First-principles data

LAK on r2SCAN geometries gives an In atom (bonded to 5 O; 3.08 Å from the defect) at an O vacancy holding one H (charge -1; as H on metal; the missing O was bonded to 1 Ga and 2 Zn; nearest metals Ga at 1.8 Å, Zn at 2.3 Å, Zn at 2.7 Å, In at 3.1 Å and Ga at 3.8 Å) in low-density amorphous InGaZnO4 (4.75 g/cm³) (remark: such values missed their lab check, which had only other elements; a learned potential made the glass; metals trap two of the electrons, and in HSE06 such forms are almost never as stable as charge +1) a ¹¹⁵In C_Q of -112 MHz.